{"formula": "Cs2KLaBr6", "sg": "P21/c", "xc": "r²SCAN+rVV10", "electrons per atom (filled shells, Cs 5p)": 6.0, "band centre from the valence band top (filled shells, Cs 5p) [eV]": -6.18, "electrons per atom (filled shells, K 3p)": 6.0, "band centre from the valence band top (filled shells, K 3p) [eV]": -11.36, "electrons per atom (filled shells, La 5d)": 1.6, "electrons per atom (filled shells, La 4f)": 0.2}
{"formula": "YRu3Si7", "sg": "R-3c", "xc": "DFT-r2SCAN", "electrons per atom (filled shells, Y 4d)": 2.1, "band centre from the Fermi level (filled shells, Y 4d) [eV]": -2.88, "electrons per atom (filled shells, Ru 4d)": 7.6, "band centre from the Fermi level (filled shells, Ru 4d) [eV]": -2.65, "electrons per atom (filled shells, Si 3p)": 2.6, "band centre from the Fermi level (filled shells, Si 3p) [eV]": -4.11}